Computed values

At the harmonic transition-state theory on RPBE//rev-vdW-DF2 level, the reaction NiCl2* → NiCl* + Cl* on Ni-terminated δ-Ni2Si(100) (axes b < a < c) precovered with 5.7 Cl per nm² (surface cell area 1.05 nm²) (remark: an adsorbed state may be short-lived; it may split as it lands; the saddle has no imaginary mode on a rigid slab) shows a log₁₀ of the forward rate constant kf (s⁻¹) at 200 °C of 4.0, a log₁₀ of the forward rate constant kf (s⁻¹) at 300 °C of 5.5 and a log₁₀ of the forward rate constant kf (s⁻¹) at 400 °C of 6.6.

According to LAK ΔSCF on r²SCAN geometries, an O atom (neighbours Zn at 1.81 Å (which has 3 O), Ga at 1.86 Å (4 O), Zn at 1.99 Å (4 O); 2.44 Å from the defect) at an O vacancy (charge +2; the missing O was bonded to 1 Ga and 3 Zn; nearest metals Ga at 2.1 Å, Zn at 2.4 Å, Zn at 2.4 Å, Zn at 2.6 Å and Zn at 3.3 Å) in amorphous Ga-Zn oxide (Ga:Zn = 1:2) (remark: not checked against measurements; a learned potential made the glass; includes a lasting rearrangement of the glass; without the cell's charged background, about 0.2 eV higher per unit of positive charge) has a ΔEB(O 1s) with respect to the pristine-film O average of -0.41 eV.

At the r²SCAN+rVV10//rev-vdW-DF2 level, the reaction NiCp(NO)* → Ni(Cp)* + NO* on Al-terminated NiAl(100) (remark: the same calculation in rev-vdW-DF2 missed its lab check; it probably has a faster way to split; no saddle, as the path falls straight to the products) shows an E_max of the proposed path vs. gas-phase reactant of -4.03 eV.

At the r²SCAN with a full core hole level, an O atom (neighbours Ga at 1.77 Å (which has 4 O), Zn at 1.89 Å (3 O), Zn at 1.97 Å (4 O); 2.94 Å from the defect) at an O vacancy (charge +2; the missing O was bonded to 3 Ga; nearest metals Ga at 2.3 Å, Ga at 2.3 Å, Ga at 2.9 Å, Zn at 3.0 Å and Ga at 3.0 Å) in amorphous phase of In-Ga-Zn-O with 1:4:1 cation stoichiometry (spectrum broadened by 1 eV, photon energies calibrated using the experimental ZnO peak) (remark: not checked against measurements; a learned potential made the glass; includes a lasting rearrangement of the glass) shows an O K-edge absorption cross section at the 1st of 3 peaks of 1.05 Mb, an absolute height of the 2nd of 3 peaks in the oxygen K-edge absorption spectrum of 0.88 Mb and a photoabsorption cross-section σ at the 3rd of 3 O K-edge peaks of 0.43 Mb.

At the DFT-r2SCAN level, vacancy-assisted magnesium migration in RuTi (Pm-3m) (substitutional on the Ti site, paired with V_Ti) shows a QB(Mg, TS) from Bader charge analysis of 1.58 e, a local magnetic moment on Mg in the transition state of 0 Bohr magnetons, a saddle-point relaxation volume of 0.0 Å^3, a shortest Mg–Ru separation in the transition-state geometry of 2.69 Å and a shortest Mg–Ti separation in the transition-state geometry of 3.01 Å.

At the DD-PBE0 on HSE06 geometries level, a magnesium atom occupying a silicon lattice site next to an interstitial oxygen atom in 4H-carborundum (4H polytype, charge +1, spin 1/2, on the quasi-cubic site of Si, about C1 symmetry, nucleus: Si with 4 C at 1.86 to 1.90 Å, 1.87 Å from the atom with the most spin) shows a net spin within the atom's Voronoi cell of 0.005 electrons.

At the r²SCAN on HSE06 geometries level, Hg on Al's site in α-Al2O3 (R-3c) (charge 0, spin 1/2, about C1 symmetry, nucleus: O with 3 Al at 1.82 to 1.94 Å and 1 Hg at 2.08 Å, 3.0 Å from the atom with the most spin) shows a net spin within the atom's Voronoi cell of 0.081 electrons.

At the DD-PBE0 on HSE06 geometries level, a copper atom occupying a tin lattice site in rutile stannic oxide (charge 0, spin 3/2, about C2v symmetry, nucleus: Sn with 6 O at 2.05 to 2.09 Å, 3.15 Å from the atom with the most spin, mean of 2 alike) (remark: the ground state is unsure; the isotropic part lacks core polarization) shows a ¹¹⁹Sn isotropic hyperfine parameter of 71.1 MHz and an anisotropic ¹¹⁹Sn hyperfine coupling constant b (A∥ = a + 2b) of -1.15 MHz.

According to PBEsol + Landauer transport, the H-doped Σ3 (111)[1-10] coherent twin grain boundary of fcc Al (at interstitial sites, 2.89 atoms nm⁻² of solute) (remark: the same calculation in r2SCAN missed its lab check on pure metals' clean boundaries; the solute hardly binds there; the solute's site lies off the boundary plane; may not be converged) has an impurity-induced excess boundary resistance (resistance × area) of 0.068 fΩ m², a specific resistance of 0.200 fΩ m², a mean reflection coefficient for electrons of 22.7 % and a Landauer conductance per unit cross-sectional area of 1.138 ×10¹⁵ S/m².

At the HSE06 ΔSCF on r²SCAN+rVV10 geometries level, an N atom (bonded to 2 C and Hf, and to La of the surface; one of 3 alike) of intact adsorbed Hf(NMe2)4 on bare (0001)-oriented slab of hexagonal La2O3 (surface coverage 0.83 nm⁻²) (remark: its lab check passed, but had no case like this; a little less sure, as it converged slowly) shows a binding energy Eb of the nitrogen 1s level with respect to the vacuum level of the surface without adsorbates (calibrated to one measured line) of 402.48 eV.

At the DFT-HSE06 level, a boron atom occupying a gallium lattice site next to a cadmium atom occupying a gallium lattice site in wurtzite gallium(III) nitride (charge 0, spin 1/2, about C1 symmetry, nucleus: Ga with 4 N at 1.91 to 2.04 Å, 2.04 Å from the atom with the most spin) shows a ⁶⁹Ga quadrupolar coupling constant CQ of 24.5 MHz, an asymmetry of the EFG tensor of 0.45, a net spin within the atom's Voronoi cell of -0.006 electrons, an atomic s spin population ρs (PAW sphere) of -0.004 electrons, a spin-up minus spin-down p occupation in the atom's PAW sphere of -0.009 electrons and a Nd↑ − Nd↓ in the atom's PAW sphere of 0.007 electrons.

At the DFT-r2SCAN level, a Zn atom (bonded to 4 O; 2.50 Å from the defect) at interstitial H (charge -1; as a hydroxyl; nearest metals Zn at 2.2 Å, Zn at 2.4 Å, Zn at 2.5 Å, Zn at 2.5 Å and Zn at 2.6 Å) in amorphous In-Zn oxide (In:Zn = 1:3) (remark: such values missed their lab check; a learned potential made the glass; it may ionize in a larger cell; metals trap two of the electrons, and in HSE06 such forms are almost never as stable as charge +1; the sign means little, as η is near 1) shows a ⁶⁷Zn NMR quadrupolar coupling parameter C_Q of -17.7 MHz and an asymmetry ηQ of the quadrupole coupling tensor of 0.98.

According to DFT-PBEsol, the band of the bend of OH bonded to Ga (the higher in wavenumber of 2 such; one mode per cell) at the reacting site after the step O-GaMe2* + H2O → O-GaMe(OH)* + CH4 (earlier: GaMe3 binds at O-H and loses Me as CH4) on a-InGaZnO4 surface at a coverage of 6.9 OH/nm² (cell area 1.2 nm²) (remark: not checked against measurements; one small patch, and a learned potential made the glass; the product may have lower forms) has an infrared intensity I⊥ (per cell, field perpendicular to the surface plane) of 0.0 km/mol.

According to DFT-r2SCAN, interstitial H in amorphous In-W oxide (In:W = 5:1) (mean over sites) (remark: a learned potential made the glass; not checked against measurements; the RPA puts such levels lower in energy; single trapped electrons weren't searched, and may be lower in hybrids) has an Ec − ε(−1/+1) of -0.52 eV, a CTL (+1/-1) depth from the CBM, including any downhill hop at each charge of -0.52 eV and a (+1/-1) CTL below the CBM (hydridic H only at charge -1) of -0.88 eV.

At the HISS level, a Ga vacancy near the interface of Al2SiO5 on GaN(0001) (1.5 Å into the GaN from interface 2, the N face, (000-1), of GaN against Al2SiO5, at a site bonded to 4 N) (remark: one site in one model; a metastable level in HSE06; the same calculation in HSE06 missed its lab check) shows a Fermi level position above the GaN VBM where the stable charge state changes between 0 and -1 of 1.83 eV.

At the HSE06 on r²SCAN geometries level, bulk SiGe (F-43m) in which O substitutes for 6.25% of the Ge (N_O = 1.5×10²¹ cm⁻³) (ordered alloy, periodic array of neutral dopants, at the undoped r2SCAN lattice, site symmetry mm2, no spin-orbit coupling) (remark: not checked against measurements; the host is distorted throughout the cell) shows a dopant-induced CB edge shift (host-core reference) of -0.036 eV, a conduction-band-edge spectral weight after doping of 84 % and a projection of the CBM state onto O of 2.9 %.

According to DFT-PBEsol, an isolated Ge adatom on W(211) has a nearest W neighbor distance in the transition-state geometry of the most favorable hop of 2.60 Å, a saddle-point height over the outermost atom of the clean surface, lowest-energy hopping path of 1.36 Å, a q_Bader at the saddle point of the easiest hop of -0.28 e and a Hirshfeld spin moment (absolute value) of the diffusing adatom at the top of the lowest hopping barrier of 0.00 Bohr magnetons.

At the ωB97M-V/SMD//B3LYP-D4 level, the breaking of the Zr-O bond in a cluster model of ZrO2, Zr(OH)3-OZr(OH)3, on reaction with F⁻ in the aqueous phase (etchant at 1 mol/L, no additional explicit waters, path with prior binding of the new group to the metal) (remark: this method missed its lab check; the change with temperature is unreliable; the metal has fewer neighbors than in many solids, so may react far more easily than its film; the metal may hold too few waters; with so few waters the barrier may be far off; ωB97M-V's barriers on metals are below measured ones; forms with a further bridge, which can be much lower, were left out) shows a free energy of activation ΔG_act (80 °C, max. rise from reactants or any prior minimum) of 98.3 kJ mol⁻¹ and a base-10 logarithm of the per-bond Eyring rate in s⁻¹ at 80 °C and an etchant concentration of 1 mol L⁻¹ of -1.7.

At the HISS + one-dimensional multiphonon theory with HSE06 coupling level, a copper atom occupying an yttrium lattice site in cubic yttrium(III) oxide (Ia-3) (at the Y site with 6 O neighbors (average distance 2.28 Å), spin moment 2 μB in the 0 charge state and 1 μB in the -1 charge state, with the -1 charge state in a metastable structure) (remark: the carrier changes its orbital on the way; the host also self-traps holes; other routes probably dominate; such values missed their lab check badly, and real capture can be far faster) shows a direct multiphonon hole capture cross-section at 300 K, charge state -1 of 1.1e-15 cm².

At the transition-state theory on rev-vdW-DF2//r²SCAN+rVV10 level, the reaction O-WF5* + H2Se → O-WF4(SeH)* + HF (co-reactant's ligand exchange; following O-H* + WF6 → O-WF5* + HF; the grafted W is bonded to one O of the surface) on hydroxylated α-cristobalite SiO2(101) (single silanols, 4.9 OH/nm²) (1.63 nm² supercell) (remark: r2SCAN+rVV10 missed its lab check on barriers; a higher saddle may lie on the way; the products lie above the transition state) shows a base-10 logarithm of the forward reaction rate constant (s⁻¹) from the adsorbed complex at 300 °C of 1.7 and a base-10 logarithm of the forward reaction rate constant (s⁻¹) from the adsorbed complex at 400 °C of 2.8.

According to ωB97M-V/C-PCM//B3LYP-D4, the aqueous cleavage of the Ta-O bond of TaO(OH)2-OTaO(OH)2 (a cluster model of Ta2O5) by HF2⁻ (2 further explicit waters, etchant at 1 mol/L, an alternative to the lowest path found, a path on which the metal first binds the new group) (remark: this method missed its lab check; the vibrations don't confirm a saddle; the metal has fewer neighbors than in many solids, so may react far more easily than its film; the metal may hold too few waters; ωB97M-V's barriers on metals are below measured ones; forms with a further bridge, which can be much lower, were left out) has a free energy of activation ΔG_act (25 °C, max. rise from reactants or any prior minimum) of 76.7 kJ mol⁻¹.

According to r²SCAN+rVV10//rev-vdW-DF2, the reaction SiCH3* + H* → CH4* + Si* on Ni/Si-terminated NiSi(010) (axes b < a < c) (remark: the same calculation in rev-vdW-DF2 missed its lab check) has an energy barrier measured from the isolated adsorbed reactants of 2.14 eV.

According to DFT-HSE06, a Si dangling bond (backed by two O and one Si) with B in place of the Si near the interface of SiO2 on Si(111) (1.4 angstroms inside the SiO2 (amorphous) from interface 1) (remark: one site in one model; not checked against measurements) has a passivation reaction energy (negative if exothermic) exchanging atoms with α-rhombohedral B and Si (Fermi level at mid-gap of Si) of -0.63 eV.

According to LAK on r²SCAN geometries, an O atom (bonded to 1 In and 2 Ga at 1.88 to 2.21 Å) in amorphous phase of In-Ga-Zn-O with 2:3:1 cation stoichiometry (sample 3, generated by quenching, no defect introduced) (remark: such values missed their lab check; a learned potential made the glass) has a ¹⁷O quadrupolar coupling constant C_Q of 3.59 MHz.

According to DFT-r2SCAN, cleavage through a sheet of Ta on Ru sites in the (0001) plane of ruthenium metal (P6_3/mmc) (tantalum sheet concentration 7.9/nm², equivalent to 1 in every 2 primitive planar cells, neutral supercell, split at an interlayer distance of 2.13 Å and then relaxed, Ta on the exposed face) has a QTAIM atomic charge q(Ta) of 0.93 e, a nearest Ta–Ru separation of 2.701 Å and a Ta height above the topmost host atom of 0.08 Å.

According to ωB97M-V/C-PCM//B3LYP-D4, the aqueous etch step in which H2O cleaves the Ge-Ge bond of Ge(OH)3-GeH3 (cluster model of Ge) with assistance from H3PO4 (3 extra explicit H2O, [etchant] = 1 M, associative pathway) (remark: this method missed its lab check; the change with temperature is unreliable; ωB97M-V's barriers for Ge and SiGe are far above those from measured etch rates) has a base-10 logarithm of the per-bond Eyring rate in s⁻¹ at 80 °C and an etchant concentration of 1 mol L⁻¹ of -14.1 and a base-10 logarithm of the per-bond Eyring rate in s⁻¹ at 160 °C and an etchant concentration of 1 mol L⁻¹ of -11.2.

According to HISS, an O₂Ge-back-bonded Ge dangling bond near the GeO2/Ge(001) interface of model 2 (1.1 Å into the amorphous GeO2 from interface 1, total charge 0, reaction: Ge-H + H′2 → Ge-H′ + HH′) (remark: one path at one site in one model; not checked against measurements) has a forward activation energy of 2.97 eV, an activation energy for the reverse reaction, Ea,r of 2.53 eV and a total-energy change from initial to final state of 0.44 eV.

At the HSE06 on r²SCAN+rVV10 geometries level, wz-AlN:Ca,Zr with 16.7% Ca and 16.7% Zr as percentages of all cation sites ((0001) layer under equibiaxial strain of +3%, one Al32Ca8Zr8N48 special quasi-random cell, domain-wall-free polarity inversion through the h-BN-like layered structure) (remark: not checked against measurements) shows a polarization switching barrier of 151.7 meV per formula unit.

According to r²SCAN ΔSCF on r²SCAN+rVV10 geometries, a C atom (in C4H10Al; bonded to 3 H and C; one of 2 alike) of reacted AlEt3 (split into C4H11AlO (with OH from the slab, with no bond to the surface) and C2H5 (on Si)) on Si0.5Ge0.5(100), with OH on each dimer's Si and H on its Ge, on alternate sides of the row (coverage 0.82 per nm²) (remark: not checked against measurements; one random arrangement of the alloy; other products may be lower) has an EB(C 1s) − EB(C 1s of C bonded to 3 H and C in gaseous AlEt3) of -0.97 eV, a ΔEIS(C 1s) vs. C bonded to 3 H and C in gaseous AlEt3 of 0.25 eV and a final-state (screening) contribution to the C 1s binding-energy shift relative to C bonded to 3 H and C in gaseous AlEt3 of -1.22 eV.

At the DFT-HSE06 level, P on Si's site next to Y on Hf's site in HfSiO4 (I41/amd) (charge +1, spin 1/2, about Cs symmetry) shows an integrated spin density summed over all Hf sites of -0.02 electrons, an integrated spin density summed over all O sites of 1.04 electrons, an integrated spin density summed over all P sites of 0.00 electrons, an integrated spin density summed over all Si sites of -0.02 electrons and an integrated spin density summed over all Y sites of -0.01 electrons.

At the optB88-vdW//rev-vdW-DF2 level, the reaction Si2H6* → 2 SiH3* on Rh(111) precovered with 1.3 hfac per nm² (1.57 nm² cell, hfac: hexafluoroacetylacetonate) (remark: not checked against measurements; it may split as it lands) shows a reaction energy at infinite separation of the adsorbed species of -4.23 eV.

At the DFT-r2SCAN level, an In atom (bonded to 5 O; 3.85 Å from the defect) at interstitial H (charge -1; as H on metal; nearest metals In at 1.7 Å, In at 2.0 Å, In at 3.1 Å, In at 3.5 Å and Ga at 3.7 Å) in amorphous phase of In-Ga-Zn-O with 10:1:1 cation stoichiometry (remark: such values missed their lab check, which had only other elements; a learned potential made the glass; usually not the lowest form at this charge) shows an indium-115 quadrupolar coupling C_Q of -145 MHz and an asymmetry ηQ of the quadrupole coupling tensor of 0.57.